wurtzite GaN (P63mc), complex of a Sc-for-Ga substitution and interstitial N (Sc_Ga–N_i), charge +2, spin 1/2, about Cs symmetry, nucleus: Ga with 4 N at 1.94 to 1.96 Å, 3.57 Å from the atom with the most spin by PBEsol on HSE06 geometries (remark: the isotropic part lacks core polarization) → isotropic ⁶⁹Ga hyperfine coupling a -6.36 MHz, axial ⁶⁹Ga hyperfine coupling b (A∥ = a + 2b) -0.39 MHz